Simulation summary

1. amorphous 2:1:1 indium-gallium-zinc oxide, O atom (bonded to 2 In and 1 Zn; 3.81 Å from the defect) at an O vacancy holding one H (charge +1; as H on metal; the missing O was bonded to 2 In and 2 Zn; nearest metals Zn at 1.8 Å, Zn at 2.0 Å, In at 2.3 Å, In at 2.6 Å and Ga at 3.4 Å): HSE06 on r2SCAN geometries (remark: such values missed their lab check; a learned potential made the glass) electric quadrupole coupling constant C_Q of the O-17 nucleus 2.48 MHz
2. the aqueous equilibrium C8H6O4 ⇌ C8H5O4⁻ + H⁺, ligand, in any protonation state: phthalate: PBE0-D3(BJ)/SMD//B3LYP-D4 with 12 explicit outer waters (remark: the method's mean absolute error on like measurements is 1.6 log units) −log Ka at 25 °C 1.4
3. amorphous 10:1:1 indium-gallium-zinc oxide, 6 Zn atoms, defect-free, melt-quenched sample 4: r2SCAN (remark: not checked against measurements; a learned potential made the glass) std dev of initial-state ΔBE(Zn 1s) over atomic sites 0.19 eV, lowest Zn 1s binding energy relative to the mean over Zn atoms (initial state) -0.27 eV, largest positive deviation of the initial-state Zn 1s core-electron binding energy (CEBE) from its mean over the atoms 0.28 eV
4. polar orthorhombic (Pca21) ZrO2 with Ca on 3.12% of the cation sites and Ta on 6.25% of the cation sites, stress-free, one quasi-random Zr29Ta2CaO64 cell, uniform polarization reversal through the tetragonal structure: r2SCAN (remark: the same calculation in r2SCAN+rVV10 missed its lab check; real films switch at far lower fields) ideal coercive field from the steepest point of the switching energy profile, forward 10.6 MV/cm, intrinsic coercive field for backward switching, from the steepest slope of the energy path 9.9 MV/cm
5. the reaction SiH2OCH3* → CH3O* + SiH2* on Si-terminated NbSi2(10-12): rev-vdW-DF2 (remark: not checked against measurements; the surface itself rearranges) ΔE of reaction with adsorbates at infinite separation -0.29 eV
6. tetragonal (P42/nmc) Hf0.25Zr0.75O2 with uncompensated O vacancies on 1.56% of the O sites, relaxed lattice parameters and positions (zero stress), one Zr24Hf8O63 SQS, no configurational averaging: LDA (remark: not checked against measurements) shortest pseudocubic lattice parameter 5.022 Å, intermediate pseudo-cubic cell parameter 5.022 Å, pseudocubic long-axis length 5.105 Å
7. HexSH adsorbed on bare Co(0001), not dissociated, surface concentration 0.68E14 cm-2: vdW-DF2 (remark: at best metastable, as a reacted form is lower in r2SCAN+rVV10) shortest interfacial S-Co bond, adsorbate S to substrate Co 2.34 Å
8. amorphous 3:1:2 indium-gallium-zinc oxide, O atom (bonded to 2 In, 1 Ga and 1 Zn; 2.79 Å from the defect) at interstitial H (charge -1; as a hydroxyl; nearest metals Zn at 2.3 Å, Ga at 2.4 Å, Zn at 2.7 Å, In at 2.8 Å and Ga at 2.8 Å): r2SCAN (remark: such values missed their lab check; a learned potential made the glass; it may ionize in a larger cell; metals trap two of the electrons, and in HSE06 such forms are almost never as stable as charge +1; includes a lasting rearrangement of the glass) electric quadrupole coupling constant C_Q of the O-17 nucleus 3.37 MHz, asymmetry parameter η of the electric field gradient tensor 0.26
9. bare W(110), reaction MoOF4 → MoOF3* + F* at a full inhibitor layer of acetic acid (bound by AcOH → C2H3O2* + ½ H2; 7.4 per nm²), 1.48 nm² cell, gas at 10 Pa: transition-state theory on optB88-vdW//r2SCAN+rVV10 (remark: not checked against measurements; an unconfirmed saddle; each molecule is taken to wait as the bound ion; its electronic state is in doubt; the adsorbed precursor is ionized, so this holds only at about one per cell; the inhibitors move aside, over an unknown barrier; the product can fall back, so it assumes a further step that takes 1 s; the top may be a constrained point on the way into the layer; with estimated vibrations) log10 of the site-normalised net rate (s⁻¹) at 250 °C, parallel reactions not considered -11.6, log10 of the site-normalised net rate (s⁻¹) at 400 °C, parallel reactions not considered -9.6, log10 of the site-normalised net rate (s⁻¹) at 550 °C, parallel reactions not considered -10.2
10. the aqueous cleavage of the Si-Ge bond of Si(GeH3)2(OH)-GeH3 (a cluster model of SiGe) by HF2⁻, 3 further explicit waters, etchant at 1 mol/L, associative path: PBE0-D3(BJ)/SMD//B3LYP-D4 (remark: this method missed its lab check) G(product complex) − G(separated reactants) at 25 °C -47.1 kJ mol⁻¹
11. InGaZnO4 (amorphous), Ga atom (bonded to 4 O; 3.77 Å from the defect) at an O vacancy (charge +2; the missing O was bonded to 1 In and 2 Zn; nearest metals In at 2.2 Å, Zn at 2.4 Å, Zn at 2.5 Å, Ga at 2.7 Å and Ga at 2.8 Å): HSE06 on r2SCAN geometries (remark: such values missed their lab check; a learned potential made the glass) quadrupole interaction constant C_Q of the ⁷¹Ga nucleus -10.6 MHz
12. Si(111) covered by 1 ML H (one per top Si atom), etch step (*Si)Ge(OH)3 + H2O(g) → *SiH + Ge(OH)4(g) (H2O breaking the last Ge-Si back bond), 1.15 nm² supercell: rev-vdW-DF2//r2SCAN+rVV10 (remark: r2SCAN+rVV10 missed its lab check on barriers) intrinsic activation energy (relative to the adsorbed reactant) 1.94 eV, transition-state energy vs. reactants at infinite separation 1.48 eV, Ea,rev (from the adsorbed products) 1.40 eV
13. Si_C defect near the polar-face SiO2/4H-SiC interface, 3.0 Å from interface 2 toward the 4H-SiC bulk, C face (000-1) of 4H-SiC in contact with SiO2, Si-coordinated site, CN = 4: HSE06 (remark: one site in one model) net spin moment, q = +2 0.00 μ_B, Si–C bond length, the shortest bond of the Si atom, in charge state +2 1.9 Å, IAO charge of the Si atom, charge state +2 0.36 e
14. the product complex of the gas-phase ligand exchange HfF4 + Al(CH3)3 → Hf(CH3)F3 + Al(CH3)2F, singlet: PW6B95-D3(BJ)//ωB97X-D3(BJ) (remark: not checked against measurements) enthalpy minus the summed enthalpies of the isolated reactants, all at 298 K -138.8 kJ mol⁻¹
15. monoclinic HfO2, (N_O–V_O) defect complex, charge 0, spin 1/2, on the O site with 4 Hf at a mean 2.20 Å and the O site with 3 Hf at a mean 2.08 Å, about C1 symmetry, nucleus: O with 3 Hf at 2.05 to 2.12 Å, 3.62 Å from the atom with the most spin: HSE06 isotropic part of the ¹⁷O hyperfine tensor -11.0 MHz, b(¹⁷O) in A∥ = a + 2b -3.03 MHz, ¹⁷O quadrupolar coupling constant CQ 0.79 MHz, ηQ 0.61, net unpaired spin inside the atomic Voronoi polyhedron 0.044 electrons, PAW-sphere s spin population of the atom 0.001 electrons
16. P21/c Hf0.5Zr0.5O2 with 6.25% of the cations replaced by La, charge-balanced by O vacancies at 1.56% site concentration, polar-phase (001) in-plane lattice, ε∥ = +3%, this phase in its lowest-energy epitaxial orientation, single quasirandom Hf15Zr15La2O63 supercell: r2SCAN+rVV10 (remark: not checked against measurements) average clamped static dielectric constant 20.0, εzz(0) at fixed strain, z along the film normal, long and twofold axes perpendicular to z 22.2, orientationally averaged ε∞ 4.68, smallest eigenvalue of the static εr tensor at zero strain change 17.1, intermediate principal value of the clamped static dielectric tensor 20.6, ε_max^S (static, largest principal value) 22.3